| formula | symmetry | case | method | remark | result |
|---|---|---|---|---|---|
| tetragonal Ba2FeTaO6 | #123 | N_O (next to 2 Ta), 1 in 24 | AM05 | not the ground state | D(E) averaged from about 0.4 eV below to about 0.4 eV above EF 0.218 states/eV per atom; near-EF spin polarization -33.05 %; largest atomic spin magnetic moment 3.342 μB |
| ScTe | P63/mmc | Ta substituting for Sc, 1 in 16 | r2SCAN+SOC | - | D(E) averaged from about 0.4 eV below to about 0.4 eV above EF 0.676 states/eV per atom |
| monoclinic YFeRuAsP | #5 | - | DFT (LDA) | - | D(E) averaged from about 0.4 eV below to about 0.4 eV above EF 0.509 states/eV per atom |
| FeNi4Zn3 | P4/mmm | Ag substituting for Ni (next to 4 Fe, 4 Ni and 4 Zn), 6.25% Ag | r2SCAN+rVV10 | - | D(E) averaged from about 0.4 eV below to about 0.4 eV above EF 0.471 states/eV per atom; near-EF spin polarization -32.55 %; total magnetic moment per cell 14.89 μB; largest atomic spin magnetic moment 3.098 μB |
| tetragonal MoMnNi14 | #123 | - | DFT-r2SCAN | - | D(E) averaged from about 0.4 eV below to about 0.4 eV above EF 1.020 states/eV per atom; near-EF spin polarization -51.25 %; largest atomic spin magnetic moment 3.772 μB |
| trigonal PtAgF6 | #163 | - | r2SCAN+SOC | - | D(E) averaged from about 0.4 eV below to about 0.4 eV above EF 0.699 states/eV per atom |
| triclinic Co4Pt5Ni4 | #2 | Ru_Co, 1 in 8 | DFT-PBEsol | - | D(E) averaged from about 0.4 eV below to about 0.4 eV above EF 1.250 states/eV per atom; near-EF spin polarization -43.14 %; total magnetic moment per cell 21.96 μB; largest atomic spin magnetic moment 1.932 μB |
| cubic Cs2CoF6 | #225 | Ni_Co, 1 in 4 | DFT-PBEsol | - | D(E) averaged from about 0.4 eV below to about 0.4 eV above EF 0.363 states/eV per atom; near-EF spin polarization -92.83 %; total magnetic moment per cell 3 μB; largest atomic spin magnetic moment 0.792 μB |
| hexagonal YFeCo3B | #191 | C_B, 1 in 6 | DFT-r2SCAN | - | D(E) averaged from about 0.4 eV below to about 0.4 eV above EF 0.696 states/eV per atom; near-EF spin polarization -46.40 %; total magnetic moment per cell 31.35 μB; largest atomic spin magnetic moment 2.947 μB |
| trigonal TaWSe3Te | #156 | Bi_Ta (next to 3 Se and 3 Te), 1 in 8 | rVV10 | doubtful: the cells may differ in a second way, such as a distortion that only some of them made, so their differences needn't come from the stated change | D(E) averaged from about 0.4 eV below to about 0.4 eV above EF 0.385 states/eV per atom |
| hexagonal Zr2V3Ir | #194 | - | r2SCAN+SOC | - | D(E) averaged from about 0.4 eV below to about 0.4 eV above EF 0.940 states/eV per atom |
| orthorhombic Hf2Zn3In | #69 | neutral Vac_Hf (next to 2 Hf, 2 In and 10 Zn), 36-atom cell | r2SCAN+SOC | - | D(E) averaged from about 0.4 eV below to about 0.4 eV above EF 0.466 states/eV per atom |
| tetragonal Ti8AlC4 | #87 | neutral Vac_C, 26-atom cell | DFT-PBEsol | - | D(E) averaged from about 0.4 eV below to about 0.4 eV above EF 0.716 states/eV per atom |
| rhombohedral GeSi3C | #160 | Co_Si (site 3 of 6), 1 in 18 | DFT-HSE06 | - | D(E) averaged from about 0.4 eV below to about 0.4 eV above EF 0.113 states/eV per atom |
| tetragonal Zr4Ta4Rh | #139 | - | DFT (LDA) | - | D(E) averaged from about 0.4 eV below to about 0.4 eV above EF 1.264 states/eV per atom |
| monoclinic Sc3ZrO6 | #11 | neutral Vac_O (site 2 of 6), 40-atom cell | DFT-PBEsol | - | D(E) averaged from about 0.4 eV below to about 0.4 eV above EF 0.131 states/eV per atom |
| monoclinic Ba2CaIn2Sb4 | #12 | neutral Ba_Ca, 36-atom cell | DFT-PBEsol | - | D(E) averaged from about 0.4 eV below to about 0.4 eV above EF 0.306 states/eV per atom |
| T2-Ta5B2Si | - | neutral Si_B, 32-atom cell | DFT-r2SCAN | - | D(E) averaged from about 0.4 eV below to about 0.4 eV above EF 0.278 states/eV per atom |
| FeSi2 | P4/mmm | Os substituting for Fe, 1 in 8 | DFT (LDA) | - | D(E) averaged from about 0.4 eV below to about 0.4 eV above EF 0.397 states/eV per atom |
| Cu3Au-type Pt3Sn | - | Al_Sn, 1 in 8 | r2SCAN-L | - | D(E) averaged from about 0.4 eV below to about 0.4 eV above EF 0.375 states/eV per atom |
| tetragonal Sc5SnBi4 | #87 | Ag_Bi, 1 in 12 | DFT (LDA) | - | D(E) averaged from about 0.4 eV below to about 0.4 eV above EF 0.386 states/eV per atom |
| tetragonal Pt2NiAl3 | #115 | Pd_Pt, 1 in 8 | r2SCAN+rVV10 | - | D(E) averaged from about 0.4 eV below to about 0.4 eV above EF 0.475 states/eV per atom |
| trigonal NbWSi3C5 | #156 | B_C (site 4 of 5), 1 in 20 | r2SCAN+SOC | - | D(E) averaged from about 0.4 eV below to about 0.4 eV above EF 0.273 states/eV per atom |
| monoclinic Hf3TaNb3C7 | #8 | neutral Vac_C (site 7 of 7), 42-atom cell | DFT-r2SCAN | - | D(E) averaged from about 0.4 eV below to about 0.4 eV above EF 0.253 states/eV per atom |
| orthorhombic Y5SbBi4 | #71 | neutral H_i, 30-atom cell | DFT-PBEsol | - | D(E) averaged from about 0.4 eV below to about 0.4 eV above EF 0.213 states/eV per atom |
| tetragonal Ca2AgIn8 | #123 | neutral Vac_In (site 1 of 3), 33-atom cell | DFT-HSE06 | - | D(E) averaged from about 0.4 eV below to about 0.4 eV above EF 0.363 states/eV per atom |
| YCu4Al2 | I4/mmm | - | MS2 | - | D(E) averaged from about 0.4 eV below to about 0.4 eV above EF 0.358 states/eV per atom |
| Si4C3Sn | R3m | neutral Sn vacancy, 32-atom cell | GFN1-xTB (tight binding) | - | D(E) averaged from about 0.4 eV below to about 0.4 eV above EF 0.255 states/eV per atom |
| tetragonal YPd5Al | #123 | Ni_Pd (12-fold site), 1 in 20 | DFT-r2SCAN | - | D(E) averaged from about 0.4 eV below to about 0.4 eV above EF 0.469 states/eV per atom |
| Pt2Pd5Al | Pbam | neutral Pt vacancy, 32-atom cell | DFT-HSE06 | - | D(E) averaged from about 0.4 eV below to about 0.4 eV above EF 0.684 states/eV per atom |
| U2Fe2Sn | P4/mbm | - | DFT-r2SCAN | doubtful: the average over energy may be far from the value at the Fermi level itself, and can even change the other way | D(E) averaged from about 0.4 eV below to about 0.4 eV above EF 1.191 states/eV per atom |
| Ta4AlGe | I422 | As substituting for Ge, 1 in 4 | DFT-PBEsol | - | D(E) averaged from about 0.4 eV below to about 0.4 eV above EF 0.630 states/eV per atom |